Relaxed structures from a DFT study of Ge on Si's site at the C core of the basal 30° Shockley partial in SiC (P63mc)

They can include metastable forms and reference structures, such as a clean host or a free molecule. Learned potentials proposed many of the starting structures, and made any amorphous part.

The defect in the dipole's cell (C448GeSi447, charge -2), relaxed in r2SCAN:
896
Lattice="19.1785 -20.1684 -0.681 18.2296 20.1684 0.7312 0 0 12.3107" pbc="T T T"
Si 20.82 -2.2 0.132
C 15.422 -0.333 0.065
Ge 11.89 0.257 0.057
C 17.264 -17.957 0.194
Si 20.829 -17.332 0.198
C 20.901 -5.355 0.241
Si 19.107 -4.729 0.228
C 19.059 -2.835 0.158
C 24.435 -2.801 0.184
Si 15.5 -2.221 0.181
Si 26.209 -2.138 0.196
C 15.549 -15.435 0.286
C 20.881 -15.44 0.251
Si 19.111 -14.809 0.261
C 19.139 -12.913 0.292
C 24.501 -12.928 0.316
Si 15.584 -12.289 0.325
Si 20.925 -12.291 0.293
C 15.594 -10.408 0.324
C 20.932 -10.399 0.303
Si 17.37 -9.773 0.302
Si 22.715 -9.765 0.325
C 17.366 -7.883 0.283
C 22.708 -7.862 0.318
Si 15.585 -7.262 0.297
Si 20.92 -7.245 0.284
C 15.572 -5.382 0.267
Si 13.788 -4.761 0.304
Si 24.475 -4.697 0.278
C 13.762 -2.874 0.257
Si 10.26 -2.331 0.347
C 13.804 -12.905 0.365
C 10.257 -10.393 0.429
C 26.288 -10.404 0.386
Si 12.037 -9.775 0.375
C 12.036 -7.9 0.355
Si 10.252 -7.289 0.415
Si 26.286 -7.214 0.393
C 10.25 -5.431 0.416
C 26.282 -5.3 0.359
Si 28.071 -9.772 0.452
C 28.067 -7.856 0.477
Si 8.483 -4.78 0.503
Si 29.896 -4.7 0.544
C 8.484 -2.909 0.55
C 31.673 -5.351 0.597
C 29.939 -2.802 0.604
C 3.208 -2.846 0.668
Si 4.989 -2.218 0.655
Si 31.753 -2.193 0.69
C 5.029 -0.326 0.746
Si 8.671 0.215 0.657
C 31.878 -0.298 0.837
Si 3.303 0.313 0.776
Si 35.416 0.32 0.841
Si 30.141 0.343 0.911
C 3.412 2.205 0.877
Si 7.051 2.773 0.946
C 8.845 2.106 0.999
C 30.201 2.241 1.026
Si 33.737 2.845 0.963
C 7.088 4.681 0.999
Si 5.305 5.332 0.968
Si 7.113 7.856 1.043
Si 28.48 2.972 1.142
Si 10.698 5.292 1.124
Si 32.016 5.375 1.07
C 10.691 7.214 1.124
C 28.49 4.827 1.163
Si 26.709 5.421 1.24
C 26.708 7.297 1.232
Si 12.473 7.849 1.205
Si 28.487 7.906 1.173
C 12.465 9.753 1.216
Si 24.927 10.402 1.229
C 24.929 12.28 1.226
Si 12.473 12.921 1.249
C 25.001 2.252 1.315
Si 12.533 2.805 1.346
C 12.507 4.702 1.255
C 23.184 4.753 1.322
Si 16.074 5.345 1.326
Si 21.404 5.372 1.342
C 16.053 7.245 1.283
C 21.385 7.264 1.309
Si 17.827 7.874 1.304
Si 23.154 7.898 1.285
C 17.819 9.765 1.293
C 23.15 9.776 1.267
Si 14.249 10.387 1.262
Si 19.597 10.399 1.293
C 14.253 12.29 1.283
C 19.603 12.292 1.302
Si 17.829 12.915 1.31
Si 23.16 12.912 1.272
C 17.851 14.804 1.342
C 23.171 14.79 1.304
Si 16.081 15.437 1.34
Si 21.41 15.432 1.34
Si 25.076 0.352 1.437
C 14.355 2.19 1.411
C 19.711 2.215 1.426
Si 17.917 2.833 1.424
Si 23.225 2.865 1.371
C 17.867 4.725 1.357
C 16.128 17.333 1.402
Si 17.919 17.963 1.421
C 23.348 -0.298 1.526
Si 19.807 0.319 1.534
C 17.992 19.859 1.5
C 18.062 -0.322 1.575
Si 14.5 0.29 1.585
C 19.924 -17.959 1.723
Si 18.164 -17.329 1.741
C 16.397 -2.846 1.73
C 21.735 -2.824 1.694
Si 18.149 -2.21 1.684
Si 23.503 -2.182 1.688
C 12.789 -0.378 1.699
C 18.211 -15.44 1.795
Si 16.445 -14.805 1.825
Si 21.791 -14.815 1.8
C 21.816 -12.915 1.83
Si 18.251 -12.29 1.836
C 18.26 -10.403 1.84
Si 20.039 -9.768 1.839
C 14.702 -7.889 1.845
C 20.032 -7.873 1.824
Si 18.248 -7.252 1.816
C 18.228 -5.366 1.779
C 23.584 -5.336 1.819
Si 16.44 -4.737 1.791
Si 21.784 -4.719 1.774
C 27.208 -2.722 1.816
Si 12.85 -2.253 1.795
C 16.469 -12.914 1.856
Si 12.923 -12.274 1.915
Si 23.607 -12.298 1.852
C 12.929 -10.399 1.907
C 23.61 -10.398 1.87
Si 14.705 -9.773 1.867
Si 25.395 -9.763 1.915
C 25.389 -7.849 1.921
Si 12.921 -7.271 1.881
Si 23.599 -7.232 1.861
C 12.914 -5.401 1.862
Si 11.136 -4.778 1.927
Si 27.192 -4.656 1.904
C 11.119 -2.912 1.905
Si 9.366 -9.769 1.978
C 9.364 -7.897 1.966
Si 7.592 -7.268 2.026
Si 28.966 -7.227 2.034
C 7.597 -5.4 2.05
C 28.976 -5.319 2.051
Si 5.839 -4.745 2.108
Si 7.645 -2.236 2.126
Si 29.052 -2.161 2.144
Si 32.581 -4.724 2.161
C 5.859 -2.861 2.165
C 32.63 -2.826 2.229
Si 2.348 -2.208 2.221
C 7.696 -0.356 2.198
Si 34.43 -2.202 2.268
C 2.409 -0.313 2.302
Si 0.663 0.318 2.321
Si 5.973 0.288 2.278
Si 27.636 0.55 2.347
C 34.515 -0.307 2.368
Si 32.76 0.329 2.403
C 6.107 2.18 2.449
Si 4.34 2.821 2.434
C 29.274 -0.294 2.455
C 32.842 2.219 2.497
C 4.388 4.716 2.49
Si 9.799 2.703 2.617
Si 31.091 2.861 2.567
C 9.795 4.642 2.625
C 31.123 4.749 2.615
Si 8.006 5.298 2.562
C 8.008 7.219 2.586
C 27.621 2.369 2.705
Si 29.369 5.419 2.694
C 29.376 7.295 2.704
Si 9.793 7.843 2.654
C 9.787 9.754 2.68
Si 11.57 10.389 2.746
Si 25.852 2.918 2.824
C 25.828 4.791 2.798
Si 13.393 5.329 2.802
Si 24.054 5.398 2.844
C 13.377 7.234 2.762
C 18.722 7.255 2.849
C 24.044 7.282 2.821
Si 15.154 7.863 2.811
Si 20.493 7.884 2.846
Si 25.818 7.907 2.778
C 15.145 9.759 2.807
C 20.487 9.77 2.831
C 25.816 9.778 2.76
Si 16.926 10.393 2.829
Si 22.263 10.405 2.811
C 11.57 12.3 2.773
C 16.932 12.291 2.844
C 22.268 12.291 2.814
Si 15.153 12.914 2.832
Si 20.497 12.916 2.842
C 11.641 2.16 2.873
C 22.36 2.229 2.929
Si 15.234 2.817 2.948
C 15.192 4.713 2.866
C 20.529 4.736 2.892
Si 18.744 5.359 2.888
C 15.177 14.807 2.864
C 20.516 14.801 2.874
Si 18.751 15.436 2.891
C 18.791 17.329 2.949
C 26.057 -0.248 2.99
Si 22.449 0.335 3.045
C 17.042 2.205 2.974
Si 20.578 2.846 2.951
C 15.408 -0.332 3.146
C 20.706 -0.312 3.091
Si 17.148 0.308 3.097
C 19.056 -2.835 3.236
Si 20.816 -2.2 3.211
Si 11.8 0.254 3.168
C 17.265 -17.957 3.271
Si 20.835 -17.335 3.274
C 20.884 -15.442 3.328
Si 19.112 -14.81 3.339
C 15.564 -5.377 3.345
C 20.899 -5.355 3.32
Si 19.105 -4.729 3.306
C 13.742 -2.868 3.339
C 24.452 -2.788 3.261
Si 15.485 -2.22 3.26
Si 26.237 -2.118 3.28
C 10.21 -0.479 3.284
C 15.55 -15.435 3.363
C 13.805 -12.905 3.442
C 19.139 -12.914 3.369
C 24.499 -12.926 3.393
Si 15.584 -12.287 3.402
Si 20.925 -12.291 3.37
C 15.593 -10.405 3.401
C 20.932 -10.399 3.381
Si 17.369 -9.771 3.379
Si 22.715 -9.765 3.402
C 12.034 -7.891 3.432
C 17.363 -7.88 3.36
C 22.707 -7.863 3.395
Si 15.581 -7.258 3.375
Si 20.919 -7.245 3.362
C 26.284 -5.3 3.434
Si 13.778 -4.75 3.385
Si 24.481 -4.691 3.355
C 10.257 -10.389 3.506
C 26.288 -10.405 3.463
Si 12.036 -9.768 3.453
Si 28.072 -9.772 3.529
Si 10.256 -7.268 3.489
Si 26.286 -7.214 3.469
C 10.255 -5.402 3.491
Si 10.239 -2.252 3.47
C 28.068 -7.856 3.555
Si 8.485 -4.764 3.582
Si 29.894 -4.702 3.626
C 8.481 -2.901 3.635
C 31.672 -5.352 3.676
C 3.219 -2.843 3.744
C 29.935 -2.804 3.694
Si 5.007 -2.216 3.729
Si 31.747 -2.188 3.775
C 5.069 -0.324 3.812
Si 8.667 0.236 3.777
Si 3.327 0.311 3.848
C 31.857 -0.294 3.934
Si 35.419 0.32 3.918
Si 30.101 0.352 4.006
C 3.42 2.203 3.952
Si 7.05 2.783 4.023
Si 33.737 2.845 4.039
Si 5.304 5.335 4.045
C 8.827 2.129 4.084
C 30.203 2.239 4.11
C 7.083 4.689 4.077
Si 32.017 5.375 4.147
Si 7.113 7.854 4.119
Si 28.474 2.928 4.229
C 28.485 4.802 4.245
Si 10.697 5.285 4.2
C 10.69 7.21 4.202
C 12.503 4.689 4.331
Si 26.712 5.417 4.319
C 26.71 7.295 4.31
Si 12.472 7.848 4.284
Si 28.487 7.91 4.251
C 12.465 9.753 4.294
C 23.151 9.777 4.344
Si 14.248 10.387 4.34
Si 24.928 10.406 4.307
C 24.931 12.284 4.303
Si 12.472 12.92 4.326
Si 23.162 12.915 4.349
C 25 2.261 4.389
Si 12.528 2.782 4.421
Si 23.225 2.866 4.445
C 17.867 4.725 4.435
C 23.183 4.754 4.398
Si 16.074 5.344 4.404
Si 21.404 5.373 4.418
C 16.053 7.244 4.361
C 21.385 7.265 4.386
Si 17.827 7.874 4.382
Si 23.154 7.899 4.362
C 17.818 9.764 4.37
Si 19.597 10.399 4.371
C 14.253 12.29 4.36
C 19.603 12.292 4.38
Si 17.829 12.915 4.388
C 17.852 14.804 4.42
C 23.176 14.794 4.38
Si 16.082 15.437 4.418
Si 21.415 15.435 4.417
Si 25.115 0.369 4.497
C 14.355 2.191 4.494
C 19.709 2.215 4.505
Si 17.915 2.832 4.503
C 16.13 17.332 4.479
Si 17.921 17.963 4.498
C 23.368 -0.29 4.585
Si 19.802 0.318 4.612
C 17.995 19.858 4.578
C 12.758 -0.346 4.748
C 18.055 -0.322 4.652
Si 14.478 0.29 4.668
C 19.927 -17.96 4.8
Si 18.165 -17.331 4.818
C 16.39 -2.845 4.807
C 21.739 -2.821 4.767
Si 18.144 -2.21 4.761
Si 23.508 -2.175 4.76
C 18.212 -15.44 4.872
Si 16.445 -14.806 4.902
Si 21.791 -14.815 4.877
C 16.469 -12.914 4.933
C 21.816 -12.915 4.907
Si 18.251 -12.29 4.913
Si 23.607 -12.296 4.93
C 18.26 -10.403 4.917
C 23.61 -10.397 4.947
Si 14.704 -9.77 4.944
Si 20.039 -9.768 4.916
C 14.699 -7.887 4.923
C 20.031 -7.873 4.902
Si 18.246 -7.252 4.893
Si 23.599 -7.232 4.937
C 12.908 -5.396 4.942
C 18.226 -5.365 4.856
C 23.586 -5.336 4.893
Si 16.436 -4.736 4.868
Si 21.786 -4.717 4.85
C 27.199 -2.732 4.897
Si 12.83 -2.227 4.878
Si 12.923 -12.272 4.991
C 12.928 -10.397 4.984
Si 25.395 -9.763 4.992
C 9.367 -7.887 5.04
C 25.39 -7.848 4.998
Si 12.918 -7.265 4.96
Si 11.131 -4.758 5.019
Si 27.19 -4.66 4.982
C 11.104 -2.901 5.023
Si 9.367 -9.763 5.053
Si 7.593 -7.264 5.103
Si 28.966 -7.228 5.112
C 7.599 -5.396 5.129
C 28.974 -5.323 5.13
Si 5.842 -4.742 5.187
Si 32.583 -4.725 5.237
C 5.863 -2.858 5.248
Si 7.648 -2.228 5.209
Si 29.022 -2.149 5.223
C 32.635 -2.829 5.304
Si 2.355 -2.207 5.297
Si 34.432 -2.202 5.344
C 7.702 -0.346 5.31
C 2.424 -0.313 5.376
C 34.523 -0.307 5.442
Si 0.67 0.317 5.397
Si 5.986 0.293 5.367
C 29.161 -0.263 5.516
Si 32.772 0.33 5.472
C 6.105 2.186 5.527
Si 4.34 2.822 5.511
C 32.845 2.22 5.574
Si 31.095 2.863 5.641
C 4.386 4.718 5.568
Si 8.003 5.301 5.639
Si 9.785 2.711 5.695
C 9.792 4.646 5.705
C 31.125 4.751 5.691
C 8.007 7.221 5.664
Si 9.793 7.842 5.731
C 27.591 2.372 5.778
Si 29.371 5.422 5.763
C 13.375 7.228 5.839
C 29.377 7.296 5.778
C 9.787 9.754 5.758
C 25.818 9.78 5.837
Si 11.569 10.389 5.824
Si 25.838 2.929 5.899
C 15.191 4.711 5.946
C 25.822 4.798 5.877
Si 13.389 5.318 5.879
Si 24.051 5.402 5.922
C 18.723 7.255 5.927
C 24.043 7.285 5.898
Si 15.152 7.861 5.888
Si 20.494 7.885 5.923
Si 25.818 7.908 5.854
C 15.144 9.758 5.884
C 20.487 9.771 5.908
Si 16.925 10.392 5.907
Si 22.264 10.406 5.888
C 11.569 12.299 5.85
C 16.932 12.29 5.921
C 22.269 12.292 5.891
Si 15.153 12.913 5.909
Si 20.498 12.917 5.919
C 15.178 14.806 5.941
C 25.95 -0.286 6.046
C 11.624 2.154 5.953
C 22.364 2.23 6.006
Si 15.232 2.814 6.027
Si 20.58 2.846 6.027
C 20.531 4.736 5.969
Si 18.746 5.359 5.965
C 20.518 14.803 5.951
Si 18.752 15.437 5.968
C 18.795 17.331 6.026
Si 22.461 0.335 6.112
Si 27.59 0.554 6.141
C 17.041 2.205 6.053
C 15.403 -0.333 6.225
C 20.716 -0.312 6.162
Si 17.144 0.307 6.174
C 17.265 -17.958 6.348
C 19.059 -2.836 6.31
C 24.435 -2.801 6.339
Si 15.482 -2.22 6.338
Si 20.82 -2.2 6.285
Si 11.787 0.25 6.266
Si 20.835 -17.335 6.352
C 15.549 -15.436 6.441
C 20.884 -15.442 6.406
Si 19.113 -14.81 6.416
C 19.139 -12.914 6.446
Si 20.925 -12.291 6.447
C 17.363 -7.88 6.438
Si 20.92 -7.245 6.438
C 15.563 -5.377 6.423
C 20.901 -5.355 6.396
Si 19.107 -4.729 6.382
Si 24.475 -4.698 6.433
C 13.738 -2.864 6.416
Si 26.209 -2.138 6.351
C 13.805 -12.905 6.519
C 24.498 -12.924 6.471
Si 15.584 -12.287 6.479
C 15.592 -10.405 6.478
C 20.932 -10.399 6.458
C 26.288 -10.404 6.54
Si 12.036 -9.769 6.53
Si 17.368 -9.771 6.457
Si 22.715 -9.764 6.479
C 12.033 -7.892 6.51
C 22.708 -7.862 6.472
Si 15.58 -7.258 6.452
Si 26.286 -7.214 6.548
C 26.282 -5.3 6.514
Si 13.776 -4.748 6.46
C 10.258 -10.391 6.582
Si 28.071 -9.772 6.607
C 28.067 -7.856 6.633
Si 10.255 -7.267 6.569
C 10.254 -5.401 6.578
Si 10.241 -2.249 6.616
Si 8.485 -4.764 6.663
Si 29.895 -4.701 6.699
C 8.481 -2.9 6.724
C 10.243 -0.467 6.722
C 31.673 -5.351 6.753
C 3.22 -2.843 6.823
C 29.939 -2.802 6.759
Si 5.008 -2.216 6.808
Si 31.752 -2.193 6.846
C 5.077 -0.323 6.899
Si 3.331 0.311 6.929
Si 8.656 0.251 6.888
C 31.877 -0.298 6.993
Si 35.418 0.32 6.995
C 3.42 2.203 7.03
Si 30.141 0.343 7.066
Si 7.041 2.792 7.101
Si 33.737 2.845 7.117
Si 5.3 5.338 7.123
C 8.812 2.143 7.166
C 30.201 2.241 7.181
C 7.078 4.694 7.156
Si 32.016 5.375 7.225
Si 7.112 7.856 7.197
Si 28.479 2.972 7.297
C 28.49 4.827 7.318
Si 10.695 5.284 7.277
C 10.69 7.209 7.28
Si 28.488 7.908 7.328
C 12.499 4.679 7.412
Si 26.71 5.422 7.395
C 16.054 7.245 7.438
C 26.708 7.297 7.387
Si 12.472 7.848 7.361
Si 23.154 7.899 7.44
C 12.464 9.753 7.371
C 17.819 9.765 7.448
C 23.151 9.777 7.422
Si 14.248 10.387 7.417
Si 19.597 10.399 7.448
Si 24.928 10.405 7.383
C 14.253 12.29 7.438
C 24.93 12.283 7.379
Si 12.473 12.921 7.404
Si 23.162 12.915 7.426
C 25.001 2.252 7.47
Si 12.517 2.766 7.499
Si 23.225 2.865 7.525
C 17.868 4.725 7.511
C 23.184 4.753 7.476
Si 16.076 5.345 7.48
Si 21.405 5.373 7.497
C 21.385 7.265 7.464
Si 17.828 7.874 7.459
C 19.603 12.292 7.456
Si 17.829 12.915 7.465
C 17.852 14.804 7.496
C 23.176 14.795 7.457
Si 16.081 15.437 7.495
Si 21.415 15.435 7.494
Si 25.076 0.352 7.591
C 14.351 2.184 7.574
C 19.712 2.215 7.58
Si 17.919 2.833 7.578
C 16.129 17.333 7.557
Si 17.921 17.963 7.574
C 18.07 -0.323 7.721
C 23.348 -0.298 7.68
Si 19.811 0.319 7.684
C 17.994 19.859 7.653
C 21.735 -2.824 7.847
Si 18.151 -2.211 7.834
Si 23.503 -2.182 7.843
C 12.76 -0.366 7.845
Si 14.487 0.283 7.755
C 19.925 -17.959 7.877
Si 18.164 -17.33 7.895
C 18.212 -15.44 7.95
C 18.23 -5.367 7.932
Si 16.441 -4.739 7.943
Si 21.784 -4.719 7.929
C 16.401 -2.85 7.877
Si 16.445 -14.806 7.979
Si 21.789 -14.815 7.955
C 16.469 -12.914 8.009
C 21.815 -12.914 7.985
Si 18.251 -12.29 7.99
Si 23.606 -12.295 8.007
C 18.26 -10.403 7.994
C 23.609 -10.396 8.025
Si 14.704 -9.773 8.021
Si 20.039 -9.769 7.993
C 14.701 -7.89 8.001
C 20.033 -7.873 7.979
Si 12.92 -7.271 8.037
Si 18.248 -7.253 7.97
Si 23.599 -7.232 8.016
C 12.911 -5.402 8.02
C 23.585 -5.336 7.974
C 27.208 -2.722 7.971
Si 12.845 -2.239 7.963
Si 12.923 -12.274 8.068
C 12.928 -10.4 8.06
Si 9.365 -9.769 8.129
Si 25.394 -9.762 8.07
C 9.363 -7.898 8.114
C 25.389 -7.848 8.076
Si 11.133 -4.775 8.111
Si 27.192 -4.656 8.059
C 11.11 -2.907 8.145
Si 7.591 -7.27 8.179
Si 28.966 -7.226 8.189
C 7.596 -5.402 8.206
C 28.976 -5.319 8.207
Si 5.839 -4.745 8.266
Si 32.581 -4.724 8.316
C 5.861 -2.858 8.331
Si 7.647 -2.24 8.292
Si 29.051 -2.161 8.3
C 32.63 -2.826 8.384
Si 2.35 -2.207 8.373
Si 34.43 -2.202 8.423
C 7.719 -0.352 8.417
C 2.415 -0.313 8.449
C 34.515 -0.307 8.522
Si 0.665 0.318 8.472
Si 5.983 0.291 8.461
Si 27.636 0.55 8.502
C 29.274 -0.294 8.61
Si 32.76 0.329 8.558
C 6.102 2.185 8.608
Si 4.336 2.823 8.591
C 4.385 4.718 8.646
C 32.842 2.219 8.651
Si 31.091 2.861 8.722
Si 7.999 5.304 8.717
C 8.006 7.222 8.742
Si 9.77 2.715 8.771
C 9.789 4.646 8.786
C 31.123 4.749 8.77
Si 29.369 5.419 8.849
Si 9.793 7.844 8.809
C 9.787 9.755 8.835
C 27.62 2.368 8.86
Si 13.393 5.324 8.949
C 13.377 7.231 8.914
C 29.376 7.294 8.858
Si 25.818 7.906 8.932
C 25.816 9.778 8.914
Si 11.569 10.389 8.901
C 11.57 12.3 8.928
C 11.601 2.125 9.038
Si 25.852 2.918 8.979
C 15.194 4.712 9.02
C 20.53 4.736 9.047
C 25.828 4.791 8.953
Si 18.745 5.359 9.043
Si 24.054 5.398 8.999
C 18.723 7.255 9.004
C 24.044 7.282 8.976
Si 15.154 7.862 8.965
Si 20.494 7.885 9.001
C 15.145 9.758 8.962
C 20.487 9.77 8.985
Si 16.926 10.393 8.984
Si 22.263 10.405 8.965
C 16.932 12.29 8.999
C 22.268 12.292 8.968
Si 15.153 12.914 8.987
Si 20.497 12.917 8.996
C 15.177 14.807 9.018
C 20.516 14.802 9.027
Si 18.751 15.436 9.045
C 26.057 -0.248 9.145
C 17.048 2.206 9.128
C 22.361 2.229 9.084
Si 15.239 2.816 9.099
Si 20.58 2.847 9.105
C 18.792 17.33 9.103
C 20.709 -0.312 9.244
Si 17.17 0.308 9.243
Si 22.45 0.334 9.199
C 15.447 -0.338 9.285
C 17.264 -17.957 9.425
Si 20.83 -17.333 9.43
C 19.058 -2.836 9.389
C 24.451 -2.788 9.416
Si 15.505 -2.225 9.409
Si 20.818 -2.2 9.365
Si 26.237 -2.119 9.435
Si 11.765 0.216 9.375
C 15.55 -15.435 9.518
C 20.882 -15.44 9.484
Si 19.111 -14.809 9.494
C 19.138 -12.914 9.524
C 24.497 -12.923 9.549
Si 20.924 -12.291 9.525
C 20.932 -10.399 9.536
Si 17.37 -9.774 9.534
C 17.367 -7.884 9.515
Si 15.586 -7.264 9.529
Si 20.92 -7.245 9.517
C 15.574 -5.385 9.499
C 20.9 -5.355 9.475
Si 13.791 -4.766 9.534
Si 19.107 -4.73 9.46
Si 24.481 -4.691 9.51
C 13.77 -2.887 9.481
C 13.805 -12.906 9.596
Si 15.584 -12.289 9.556
C 15.594 -10.408 9.555
C 26.288 -10.403 9.618
Si 12.037 -9.775 9.607
Si 22.715 -9.765 9.557
C 12.035 -7.9 9.587
C 22.707 -7.863 9.551
Si 10.252 -7.29 9.643
Si 26.286 -7.214 9.624
C 26.284 -5.3 9.59
C 10.256 -10.392 9.66
Si 28.071 -9.771 9.684
C 28.068 -7.856 9.71
C 10.247 -5.433 9.652
Si 8.479 -4.787 9.743
Si 10.237 -2.327 9.743
C 31.672 -5.351 9.831
Si 29.894 -4.702 9.782
C 8.471 -2.92 9.808
C 29.935 -2.804 9.849
C 3.21 -2.845 9.899
Si 4.992 -2.217 9.885
Si 31.747 -2.188 9.93
C 5.045 -0.324 9.97
Si 8.573 0.248 10.015
Si 3.31 0.312 10.002
C 31.858 -0.294 10.089
Si 35.419 0.321 10.071
C 3.414 2.205 10.109
Si 30.101 0.352 10.161
C 8.805 2.135 10.248
Si 7.031 2.795 10.183
Si 33.737 2.846 10.194
C 7.077 4.696 10.235
Si 5.298 5.34 10.201
C 10.202 -0.524 10.308
C 30.203 2.239 10.265
Si 32.017 5.375 10.302
Si 7.111 7.857 10.275
Si 28.474 2.928 10.384
C 28.485 4.802 10.4
Si 10.697 5.291 10.352
C 10.691 7.213 10.357
Si 12.473 7.849 10.437
Si 28.486 7.908 10.405
C 12.465 9.754 10.448
C 25 2.261 10.544
C 12.504 4.69 10.477
Si 26.712 5.416 10.474
C 16.054 7.245 10.515
C 21.385 7.265 10.542
C 26.709 7.294 10.465
Si 17.827 7.874 10.537
Si 23.154 7.898 10.517
C 17.819 9.765 10.526
C 23.15 9.776 10.499
Si 14.249 10.387 10.495
Si 19.597 10.399 10.526
Si 24.927 10.403 10.461
C 14.253 12.29 10.515
C 19.604 12.292 10.534
C 24.929 12.281 10.457
Si 12.473 12.921 10.482
Si 17.829 12.914 10.543
Si 23.16 12.912 10.503
C 23.172 14.791 10.534
C 14.36 2.186 10.642
Si 12.531 2.789 10.559
Si 23.226 2.866 10.601
C 17.868 4.725 10.589
C 23.183 4.753 10.554
Si 16.075 5.345 10.557
Si 21.404 5.373 10.574
C 17.851 14.804 10.574
Si 16.082 15.437 10.573
Si 21.411 15.433 10.572
C 16.129 17.332 10.633
C 23.367 -0.289 10.741
Si 25.115 0.369 10.652
C 19.713 2.215 10.659
Si 17.919 2.834 10.657
Si 17.92 17.963 10.651
C 17.994 19.859 10.729
C 12.864 -0.395 10.824
C 18.067 -0.322 10.807
Si 14.542 0.285 10.793
Si 19.809 0.319 10.767
C 21.738 -2.821 10.923
Si 18.153 -2.21 10.916
Si 23.507 -2.175 10.916
C 19.923 -17.959 10.956
Si 18.163 -17.329 10.974
C 18.211 -15.439 11.028
Si 21.788 -14.813 11.034
Si 18.249 -7.254 11.048
C 18.231 -5.367 11.011
C 23.585 -5.336 11.048
Si 16.443 -4.74 11.022
Si 21.786 -4.717 11.006
C 16.402 -2.849 10.96
Si 12.88 -2.273 11.015
Si 16.444 -14.806 11.058
C 16.469 -12.914 11.088
C 21.815 -12.913 11.063
Si 12.924 -12.275 11.146
Si 18.25 -12.29 11.068
Si 23.606 -12.297 11.086
C 12.93 -10.401 11.139
C 18.26 -10.404 11.073
C 23.61 -10.397 11.104
Si 14.708 -9.778 11.099
Si 20.039 -9.769 11.072
Si 25.395 -9.762 11.148
C 14.709 -7.899 11.078
C 20.033 -7.874 11.057
Si 12.931 -7.289 11.114
Si 23.599 -7.232 11.092
C 12.933 -5.429 11.095
Si 27.189 -4.659 11.137
C 27.199 -2.732 11.052
Si 9.365 -9.773 11.209
C 9.363 -7.902 11.196
C 25.39 -7.848 11.153
Si 11.155 -4.841 11.171
C 11.171 -3.017 11.172
Si 7.59 -7.274 11.259
Si 28.966 -7.228 11.267
C 7.59 -5.407 11.286
C 28.974 -5.322 11.285
Si 5.831 -4.751 11.343
Si 32.583 -4.725 11.393
C 5.839 -2.869 11.405
Si 7.608 -2.245 11.367
Si 29.022 -2.149 11.378
C 32.635 -2.829 11.459
Si 2.346 -2.208 11.453
Si 34.433 -2.202 11.499
C 7.604 -0.358 11.482
C 2.408 -0.313 11.529
Si 5.92 0.297 11.539
C 34.523 -0.307 11.597
Si 0.66 0.318 11.551
Si 32.772 0.33 11.627
C 29.161 -0.263 11.671
C 6.091 2.187 11.687
C 32.845 2.22 11.729
Si 4.33 2.828 11.67
C 4.383 4.721 11.724
Si 9.787 2.734 11.846
Si 31.095 2.863 11.796
C 31.125 4.75 11.847
Si 8.001 5.306 11.795
C 8.006 7.223 11.82
C 27.592 2.372 11.933
C 9.791 4.657 11.86
Si 29.371 5.421 11.919
C 29.376 7.295 11.933
Si 9.793 7.844 11.887
C 9.787 9.755 11.913
C 10.205 -0.546 12.042
C 25.822 4.797 12.032
Si 13.393 5.325 12.029
C 13.376 7.232 11.991
Si 15.153 7.863 12.042
Si 25.817 7.905 12.01
C 15.145 9.759 12.04
C 25.815 9.776 11.992
Si 11.57 10.389 11.979
Si 22.263 10.404 12.043
C 11.57 12.299 12.006
C 22.268 12.291 12.046
C 11.634 2.22 12.101
Si 25.838 2.929 12.054
C 15.193 4.712 12.098
C 20.53 4.736 12.125
Si 18.745 5.359 12.121
Si 24.051 5.401 12.077
C 18.722 7.255 12.082
C 24.042 7.283 12.054
Si 20.494 7.884 12.079
C 20.487 9.77 12.063
Si 16.926 10.393 12.062
C 16.932 12.29 12.076
Si 15.154 12.913 12.064
Si 20.497 12.916 12.074
C 15.178 14.806 12.096
C 20.515 14.801 12.106
Si 18.75 15.436 12.123
C 25.95 -0.285 12.201
C 17.045 2.206 12.206
C 22.364 2.229 12.162
Si 15.237 2.816 12.177
Si 20.581 2.846 12.184
C 18.789 17.33 12.181
C 20.716 -0.312 12.322
Si 17.158 0.308 12.329
Si 22.461 0.335 12.269
Si 27.59 0.554 12.297
